DFT results

HgS [P63mc], Bi substituting for S (site 1 of 2), under +0.75% of biaxial strain in the (0001) plane, 1 in 16
functional: MS2
remark: doubtful: the moment doesn't fit the electron count, so bands are partly filled on this k-mesh
net spin moment of the cell: 0.653 μB
largest spin moment on one atom: 0.154 μB

ordered Ga0.5Al0.5Sb [P-4m2], neutral Sb-on-Al antisite (SbAl), 32-atom cell
functional: WC
net spin moment of the cell: 0.000 μB
largest spin moment on one atom: 0.000 μB

InAlPAs [Pm], Sn substituting for As (site 2 of 3), 1 in 6
functional: DFT (LDA)
remark: doubtful
net spin moment of the cell: 0.244 μB
largest spin moment on one atom: 0.079 μB

ordered InP0.2As0.8 [Cm], neutral P-on-In antisite (PIn) (site 3 of 5), 30-atom cell
functional: DFT-PBEsol
remark: doubtful
net spin moment of the cell: 0.221 μB
largest spin moment on one atom: 0.021 μB

cotunnite-type strontium hydride [Pnma], K incorporated on the Sr sublattice (KSr), 1 in 8
functional: r²SCAN+D4
remark: doubtful
net spin moment of the cell: 0.247 μB
largest spin moment on one atom: 0.013 μB

zinc metastannate (ZnSnO3) [C2/m], Bi incorporated on the Sn sublattice (BiSn), 1 in 6
functional: DFT (LDA)
net spin moment of the cell: 0.925 μB
largest spin moment on one atom: 0.221 μB

alpha-cristobalite SiO2 [P41212], Sb substituting for Si, 25% Sb
functional: DFT (LDA)
net spin moment of the cell: 1 μB
largest spin moment on one atom: 0.182 μB

FeCr2S4 [I41/amd], Co substituting for Cr, 1 in 8
functional: DFT-HSE06
net spin moment of the cell: 5 μB
largest spin moment on one atom: 3.226 μB

In2Ga3AlSb6 [P3m1], neutral In vacancy (VIn) (site 1 of 2), 36-atom cell
functional: DFT-HSE06
remark: doubtful
net spin moment of the cell: 0.013 μB
largest spin moment on one atom: 0.006 μB

tungsten trioxide (WO3) [P4/nmm], neutral O vacancy (VO) (next to 1 W), 32-atom cell
functional: DFT-PBEsol
remark: doubtful
net spin moment of the cell: 0.440 μB
largest spin moment on one atom: 0.123 μB

sodium tetrafluoroaurate (NaAuF4) [I4/mcm], neutral F self-interstitial (F(i)), 24-atom cell
functional: DFT-r2SCAN
net spin moment of the cell: 1.001 μB
largest spin moment on one atom: 0.455 μB

ordered In0.25Ga0.75Se [P21/m], Si incorporated on the In sublattice (SiIn), 1 in 4
functional: PBE+D3(BJ)
remark: doubtful
net spin moment of the cell: 0.303 μB
largest spin moment on one atom: 0.026 μB

delafossite AgAlO2 [R-3m], neutral Ag vacancy, 28-atom cell
functional: TPSS
net spin moment of the cell: 1 μB
largest spin moment on one atom: 0.094 μB

ordered In0.25Ga0.75S [P3m1], Cl incorporated on the S sublattice (ClS) (site 1 of 4), 2.78% Cl
functional: HSEsol
remark: doubtful
net spin moment of the cell: 0.999 μB

Al7P6As [Cm], neutral Al vacancy (VAl) (site 4 of 7), 42-atom cell
functional: DFT (LDA)
remark: doubtful
net spin moment of the cell: 0.258 μB
largest spin moment on one atom: 0.120 μB

anatase HfO2 [I41/amd], Nb substituting for Hf, 1 in 10
functional: DFT-PBEsol
net spin moment of the cell: 1 μB
largest spin moment on one atom: 0.435 μB

WSe2, neutral W vacancy in a sheet, 36-atom cell
functional: DFT-PBE
remark: doubtful: the moment doesn't fit the electron count, so bands are partly filled on this k-mesh
net spin moment of the cell: 1.5 μB
largest spin moment on one atom: 0.082 μB

Sc2GaAlO6 [R3], Si incorporated on the Ga sublattice (SiGa), 1 in 4
functional: DFT-PBEsol
net spin moment of the cell: 0.930 μB
largest spin moment on one atom: 0.069 μB

In5GaP5Sb [P3m1], Se substituting for P (site 3 of 5), 20% Se
functional: optB88-vdW
remark: doubtful
net spin moment of the cell: 0.100 μB
largest spin moment on one atom: 0.044 μB

ordered Sn0.5Si0.5O2 [P21], Bi incorporated on the Sn sublattice (BiSn), 1 in 4
functional: revTPSS
net spin moment of the cell: 1 μB
largest spin moment on one atom: 0.184 μB

chalcopyrite AgAlSe2 [I-42d], Hg substituting for Al, 1 in 8
functional: RPBE
remark: doubtful
net spin moment of the cell: 0.001 μB
largest spin moment on one atom: 0.000 μB

ordered In0.5Ga0.5Te [P-6m2], Hg incorporated on the In sublattice (HgIn), 1 in 8
functional: PBE+D3(BJ)
remark: doubtful
net spin moment of the cell: 0.302 μB
largest spin moment on one atom: 0.008 μB

GeSb2Se4, As substituting for Se (next to 3 Ge) in a sheet, 1 in 16
functional: DFT-PBEsol
remark: doubtful: the moment doesn't fit the electron count, so bands are partly filled on this k-mesh
net spin moment of the cell: 0.556 μB
largest spin moment on one atom: 0.073 μB

ordered Ga0.5Al1.5O3 [R3], Sn incorporated on the Al sublattice (SnAl) (site 2 of 3), 16.7% Sn
functional: DFT-PBEsol
remark: doubtful
net spin moment of the cell: 0.439 μB
largest spin moment on one atom: 0.160 μB